Calculated properties

## SiOCH model surface of methylated a-SiO2 (2.8 Si-CH3/nm², 1.4 OH/nm²), reaction O-H* + Ru(dmpd)2 → O-Ru(dmpd)* + Hdmpd (Ru(dmpd)2 = bis(2,4-dimethylpentadienyl)ruthenium), surface cell area 1.45 nm², p = 10 Pa
transition-state theory on ωB97M-V//r2SCAN+rVV10 results
remark: r2SCAN+rVV10 missed its lab check on sticking probabilities; one patch of a glass that a learned potential made; the saddle may be that of another motion; the slab may have a lower form
Arrhenius parameter Ea for the rate constant from the adsorbed state at 250 °C: 1.45 eV
log k (base 10, k in s⁻¹) for the surface reaction from the adsorbed state at 250 °C: -0.4
log10 of the reverse rate constant in s⁻¹ at 250 °C: 4.5
log10 of the probability of reaction per gas-surface collision at 250 °C: -9.4